Calculated properties

When GaTi2SiN5 (P21/c) is calculated with r2SCAN, the volume per atom is 11.4 Å³ per atom.
We ran r2SCAN on Co2In2Si3 (P3) (remark: the magnetic order is undecided) and found that its net spin moment is 0.06 Bohr magnetons per atom.
When monoclinic BeZn₂O₃ (P2₁) is calculated with r2SCAN, the net spin moment is 0.00 Bohr magnetons per atom.
When orthorhombic RuMg₃O₅ (Imma) is calculated with r2SCAN, the ρ_calc is 4.44 g/cm3, the energy relative to the most stable decomposition products is 42 meV per atom and the cohesive energy is 5.19 eV per atom.
We ran r2SCAN on orthorhombic MgGd₂O₄ (Pbam) and found that its net spin moment is 0.00 Bohr magnetons per atom.
We ran r2SCAN on hexagonal Nb₄SiC₃ (P6₃/mmc) and found that its formation energy is -0.61 eV per atom.
When orthorhombic Au₅RbCs₄ (Cmcm) is calculated with r2SCAN, the formation energy is -0.37 eV per atom.
We ran r2SCAN on the (210) surface of Fe6SiB (P21/m) and found that its workfunction is 4.34 eV.
When orthorhombic FeLi₂N₂ (Ibam) is calculated with PBEsol, the formation energy is -0.44 eV per atom.
When monoclinic Mn₂CaGeN₄ (Pm) is calculated with r2SCAN, the net spin moment is 0.00 Bohr magnetons per atom.
When monoclinic Bi₂Au₃Cs₃ (C2/m) is calculated with r2SCAN, the net spin moment is 0.00 Bohr magnetons per atom.
We ran DD-RSH-CAM with spin-orbit coupling on tetragonal Ga₂SbP (I4̄2d) and found that its calculated VBM–CBM gap is 1.52 eV.
We ran r2SCAN+rVV10 on rhombohedral Sn₂CdAs₂ (R3m) and found that its volume per atom is 26.5 Å³ per atom.
When AuRhGe2S6 (Pc) is calculated with r2SCAN+rVV10, the formation energy is -0.40 eV per atom.
We ran r2SCAN on triclinic Nb₂NiN₄ (P1̄) and found that its calculated minimum direct energy gap is 0.89 eV.
When a trigonal Nb₃FeSe₈(0001) slab (P3̄m1) is calculated with r2SCAN+rVV10, the surface energy γ is 0.20 J m-2.
When tetragonal InKTe₂ (I4/mcm) is calculated with r2SCAN+rVV10, the shear modulus G is 14 GPa and the Young modulus is 34 GPa.
When the (041) surface of Y6Rh5Cu (Cmmm) is calculated with r2SCAN, the workfunction is 3.02 eV.
We ran r2SCAN on a monoclinic Sn₂Ir₁₁RhSc₂B₂(001) slab (Cm) and found that its surface energy γ is 2.08 J m-2.
We ran PBEsol on tetragonal Mn₃Ti₅C (P4/mmm) and found that its K0 is 198 GPa.
When orthorhombic NiAl₃O₈H₄ (Pmn2₁) is calculated with r2SCAN+U, the maximum local moment m_max is 0.99 μ_B, the magnetic polarization J is 0.10 T and the E(lowest non-FM order) − E(FM) is 2 meV per magnetic atom.
We ran r2SCAN+rVV10 on monoclinic Ru₂O₆S (P2/c) and found that its maximum local moment m_max is 1.29 μ_B and its magnetic polarization J is 0.00 T.
We ran r2SCAN on rhombohedral Ru₇MnSi₈ (R3) and found that its volume per atom is 13.0 Å³ per atom.
When SmBe2ScS5 (Cm) is calculated with r2SCAN+rVV10 (remark: 4f moments left out; the magnetic order is undecided), the net spin moment is 0.01 Bohr magnetons per atom.
When orthorhombic LiSi₃N₄ (Cmc2₁) (temperature: 1600) is calculated with PET-MAD, by classical dynamics at 300 K, the coefficient of linear thermal expansion (CLTE) at 300 K from MD simulations using a universal machine-learning potential is 8.7 10⁻⁶/K.
When tetragonal Mn₄SiO₁₀ (P4̄2₁m) is calculated with r2SCAN+U, the max. AM spin splitting is 0.25 eV, the average altermagnetic spin splitting is 0.035 eV and the energy gain of the most stable altermagnetic configuration over the lowest non-altermagnetic one is 2.4 meV per magnetic atom.
We ran r2SCAN on Li8Ti9C79 (Cmmm) and found that its formation energy is -0.14 eV per atom.
When Ti4CrMnAl2 (P-4m2) is calculated with r2SCAN, the K0 is 105 GPa.
We ran r2SCAN on triclinic B₄₄C₃ (P1) and found that its volume per atom is 7.2 Å³ per atom.
We ran r2SCAN on rhombohedral Ta₄N (R3̄m) and found that its formation energy is -0.34 eV per atom.
We ran r2SCAN on trigonal PdFeYAs₂ (P3m1) and found that its net spin moment is 0.00 Bohr magnetons per atom.
When triclinic Be₃Zn₃Se₄S₂ (P1) is calculated with r2SCAN, the calculated VBM–CBM gap is 3.36 eV.